Calculated properties

* triclinic C16H10Br12 (P-1): r2SCAN+rVV10 C11 19.0 GPa, C12 8.7 GPa, C13 7.1 GPa, C22 24.5 GPa, C23 6.0 GPa, C33 19.6 GPa
* monoclinic Sc2UCa3P6 (C2/m): r2SCAN meta-GGA enthalpy of formation -1.4 eV/atom
* tetragonal RuNb4Ta4 (I4/mmm): r2SCAN meta-GGA total DOS at the Fermi energy calculated with SOC 1.01 per eV per atom, cohesive energy including spin-orbit coupling 7.01 eV/atom
* tetragonal Ga2Fe4Mn2C (P4/mmm): r2SCAN meta-GGA reflectivity for light of wavelength 450 nm 45 %, reflectivity for light of wavelength 550 nm 53 %, reflectivity for light of wavelength 633 nm 56 %, reflectivity for light of wavelength 650 nm 57 %
* La6ScAg5 (Cmmm): r2SCAN meta-GGA mean Bader charge on lanthanum atoms 1.13 e, mean Bader charge on scandium atoms 0.54 e, mean Bader charge on silver atoms -1.46 e
* C16H20N10O4S2Zn (P-1): r2SCAN+rVV10 n(Zn 3d) per atom summed over filled states 10, occupied Zn 3d band center relative to the valence band maximum -4.43 eV, n(C 2p) per atom summed over filled states 2.5, occupied C 2p band center relative to the valence band maximum -5.07 eV, n(O 2p) per atom summed over filled states 4.9, occupied O 2p band center relative to the valence band maximum -4.02 eV
* rhombohedral Ta2CTe2 (R-3m): r2SCAN+rVV10 volume per atom 20 Å^3/atom
* LaPt2Al (Pnma): r2SCAN meta-GGA electric field gradient Vzz at La -3.18 ×10²¹ V/m², quadrupole asymmetry parameter for lanthanum 0.39, absolute value of eQV_zz/h at the lanthanum nucleus 15.8 MHz, highest La NQR frequency 3.34 MHz, electric field gradient Vzz at Al 1.46 ×10²¹ V/m², quadrupole asymmetry parameter for aluminum 0.63
* hexagonal Rh3TbB2 (P6/mmm): r2SCAN meta-GGA bare intraband plasma frequency ħω_p 4.92 eV, minimum unscreened plasma energy over polarizations 3.00 eV, lowest plasmon energy ħω_pl 12.96 eV, plasmonic figure of merit −ε′/ε″ at 633 nm 0.20, solar absorptivity of the opaque material 40 %, visible transmittance T_vis at a film thickness of 10 nm 30 %
* monoclinic Sn6AuPt (C2/m): r2SCAN meta-GGA Drude plasma energy ħΩ_p 3.42 eV, rms band velocity at the Fermi level 4.98 ×10⁵ m/s, ρ·λ 22.9 ×10⁻¹⁶ Ω m², smallest intraband plasma frequency 3.08 eV, largest principal plasma frequency 3.74 eV, resistivity × MFP along the best axis 19.9 ×10⁻¹⁶ Ω m²
* tetragonal Ga2AuIrSr (P4/nmm): r2SCAN meta-GGA volume per atom 20 Å^3/atom
* orthorhombic Zn6Rh5 (Immm): r2SCAN meta-GGA average volume of rhodium atoms by Bader partitioning 16.8 Å³, average volume of zinc atoms by Bader partitioning 11.9 Å³